r²SCAN predicts that Tl2RuW3O12 (space group C2/m) has a hole mass (at 15° from the normal to the ab plane) of 5.5 m_e, a hole mass (along b) of 9.3 m_e and a hole mass (at 15° from a) of 13 m_e.

r2SCAN+rVV10 predicts that SiH3F (space group P21/c) has a hole mass (at 24° from [101]) of 3.1 m_e, a hole mass (along b) of 5.6 m_e and a hole mass (at 12° from [10−1]) of 8.6 m_e.

r2SCAN+rVV10 predicts that C19H25NO8 (space group P1) has a hole mass (at 2° from [1−10]) of 21 m_e.

r²SCAN gives hexagonal LuGaO3 (space group #185) a hole mass (in the ab plane) of 7.5 m_e and a hole mass (along c) of 4.0 m_e.